Calculations on the gas-phase reaction CrO2(NEt2)2 → CrO2(NEt2) + NEt2 with a collision-limit estimate on ωB97M(2)//PBE0-D3(BJ) (remark: not checked against measurements; far from the other functionals) yield a log10 of an upper bound on the high-pressure rate constant in s⁻¹ at 200 °C of -10.9, a log10 of an upper bound on the high-pressure rate constant in s⁻¹ at 300 °C of -5.4 and a log10 of an upper bound on the high-pressure rate constant in s⁻¹ at 400 °C of -1.5.

Calculations on Ta migration by the interstitial mechanism in diamond cubic Si [Fd-3m] (path: the lowest for long-range travel, charge 0) with DFT (PBEsol) (remark: a change of spin could lower the barrier; the same calculation in r2SCAN missed its lab check) yield a volume of migration, defined as +∂E_m/∂p of 15.1 Å3, a strain derivative of the migration barrier for biaxial strain in the (001) plane (tensile positive), minimum over orientations of -106 meV/%, a maximum ∂E_m/∂ε_biax over orientations, (001) plane, tensile strain positive of -106 meV/%, a minimum strain derivative of the migration barrier over orientations, uniaxial stress along [110] (tensile strain positive) of -51 meV/% and an upper limit over orientations of the slope of hopping barrier versus tensile strain, uniaxial loading along [110] of -48 meV/%.

Calculations on a Ga atom (neighbours O at 1.84, 1.86, 1.87 and 1.89 Å; nearest metal Ga at 3.00 Å; 4.53 Å from the defect) at an O vacancy holding one H (charge 0; as H on metal; the missing O was bonded to 3 Ga; nearest metals Ga at 1.7 Å, Ga at 2.2 Å, Ga at 2.4 Å, Ga at 3.1 Å and Zn at 3.5 Å) in amorphous oxide of Ga and Zn in the atomic ratio 5:1 with HSE06 on r2SCAN geometries (remark: a learned potential made the glass; this form is never the stable one in HSE06) yield an atomic s spin population ρ_s in the PAW sphere of 0.004 electrons, a p-electron spin moment of the atom within its PAW sphere of 0.004 electrons and a d component of the site-projected spin magnetisation (PAW sphere) of 0.001 electrons.

With HSE06 + Boltzmann transport with a constant relaxation time, we obtain for tetragonal Zr3Te [No. 82] (r2SCAN lattice parameters and atomic positions) (remark: the same calculation in r2SCAN missed its lab check on Hall coefficients for a constant mean free path) a low-field ordinary Hall constant at 295 K for a field applied along the a direction (positive if hole-like) of 1.76 ×10⁻¹⁰ m³/C, a 295 K low-field ordinary Hall coefficient (B along c, electrons negative, holes positive) of 8.27 ×10⁻¹⁰ m³/C and an ordinary ⟨R_H⟩ (295 K, B → 0, orientation average) of 3.93 ×10⁻¹⁰ m³/C.

Calculations on a shorted capacitor of wurtzite GaN (0001) between WSi2(110) electrodes (8 cation planes thick, tetragonal WSi2 strained to fit the film, abrupt single-domain model, at the interface that the polarization points away from) with r2SCAN+rVV10 (remark: not checked against measurements; the electrode is strained by up to 6.1%; an electrode reconstructed) yield a density of atomic contacts across the interface between film-side Ga and electrode-side W of 6.3 per nm², a min. contact length (film Ga to electrode W) of 3.10 Å and a ⟨d⟩ of Ga(film)–W(electrode) contacts of 3.25 Å.

Calculations on an isolated pair of neutral Li and Se atoms (lowest electronic state found, the interaction energy over the bare nuclei's repulsion) with scalar-relativistic r2SCAN (remark: not checked against measurements) yield a screening function φ(0.1 Å) of 0.489, a screening function φ(0.125 Å) of 0.425, a screening function φ(0.15 Å) of 0.369, a screening function φ(0.2 Å) of 0.281, a screening function φ(0.25 Å) of 0.218 and a screening function φ(0.3 Å) of 0.174.

Calculations on the gas-phase ion-pair formation e⁻ + MoCl(NCMe) → Mo(NCMe)⁺ (rearranged) + Cl⁻ + e⁻ (NCMe: acetonitrile) with CCSD(T)//ωB97X-D3(BJ) (remark: not checked against measurements; a ground state's spin is unsure) yield a 0 K thermochemical threshold energy of 6.60 eV.

With r2SCAN+rVV10, we obtain for hexanethiol adsorbed on methyl-functionalized amorphous SiO2 (model of SiOCH) with 2.8 Si-CH3/nm² and 1.4 OH/nm² (simulation cell cross-section 1.45 nm²) (remark: one patch of a glass that a learned potential made; the slab may have a lower form) a d_min(S_molecule–H_surface) of 2.24 Å and a total Bader charge of the adsorbed molecule of 0.05 e.

Calculations on the gas-phase dissociation Nb(OEt)4 → Nb(OEt)3 + OEt with ωB97M-V//ωB97X-D3(BJ) (remark: not checked against measurements; a structure keeps a stray imaginary mode) yield a bond strength (BDE, 0 K) of 3.74 eV.

With DLPNO-CCSD(T)/CBS//B3LYP-D4 plus ωB97M-V/SMD solvation with no outer waters and a literature proton hydration energy, we obtain for the formation of neutral [In(SO4)(OH)(H2O)4] and H⁺ from the [In(SO4)(H2O)5]⁺ cation in water (ligand, in any protonation state: sulfate) (remark: the same calculation in ωB97M-V/SMD missed its lab check; the method's mean absolute error on like measurements is 4.4 log units) an acid ionization constant (pK_a) at 25 °C of 1.8.

Calculations on the CsCl-type NiAl Σ3 (112)[1-10] symmetric tilt boundary with Ti replacing Ni (1.24 solute atoms/nm²) with DFT (PBEsol) (remark: not checked against measurements) yield an E_seg (best site, relative to the matching site in bulk NiAl, negative if bound) of -0.67 eV.

Calculations on an unsupported 6-cation-layer (010) slab cleaved from ferroelectric o-HfO2 (Pca21) (polar axis ∥ c, double-sided H2O adsorption at 1 per 26 Å² per face) with one-shot HSE06 on r2SCAN+rVV10 orbitals and geometries (remark: not checked against measurements) yield a formation energy relative to monoclinic P21/c bulk and gas-phase H2O at 0 K of 296.5 meV per cation and a parent bulk phase energy with the monoclinic (P21/c) bulk set to zero of 71.9 meV per cation.